formula, symmetry, system, theory, remark, result
SnNiIn2, P3m1, -, DFT-PBEsol, -, density 7.850 g/cm3; mean nearest-neighbour distance 2.737 Å; unit cell dimension a 3.417 Å; cell length c 8.512 Å; average distance from the Sn site to its 12 nearest neighbors 3.168 Å
NbSe2Cl2, -, "2D sheet, uniaxial ΔL/L_0 = -2% along the in-plane direction orthogonal to a shortest lattice vector", GW (G0W0@r2SCAN), -, theoretical bandgap energy 3.12 eV
Ag3PS4, Pmn21, -, GLLB-SC, -, electron effective mass m* 0.25 m_e
GaB5N4P2, P-6m2, -, MS-B86bl, doubtful: it includes the strain energy of another functional's geometry, ΔE_f 0.22 eV per atom
AlInZn4O7, P63/mmc, -, MACE-MPA-0 (machine-learned potential), -, B_0 144 GPa
RuCu2, Cmcm, -, DFT (r2SCAN), -, density 10.18 g/cm3; mean nearest-neighbour distance 2.477 Å; unit cell dimension a 7.972 Å; cell parameter along the b axis 4.432 Å; cell length c 4.215 Å; average distance from the Ru site to its 12 nearest neighbors 2.604 Å
Al6NiCoPt2, Pm, "(001) biaxial strain, ε = +3%", DFT-PBEsol, -, average volume per atom 15.2 A^3/atom
wurtzite-stannite Cu2ZnGeS4, Pmn21, -0.8% uniaxial strain along [010], DFT (r2SCAN), -, electron effective mass m* 0.19 m_e
MgBi2O6, P42/mnm, +3% uniaxial strain along [110], SevenNet-l3i5 (machine-learned potential), -, average volume per atom 13.7 A^3/atom
Au5Cr3, Cmmm, at 6 GPa, r2SCAN+rVV10, not the ground state, net spin moment 1.59 Bohr magnetons per atom
Ru2B3, P63/mmc, at 10 GPa, DFT-PBEsol, -, density of states N(E) averaged over approximately E_F ± 0.2 eV 0.191 states/eV per atom
Sn4Ir, P3121, -, hybrid DFT (HSE06), -, ΔE_f -0.24 eV per atom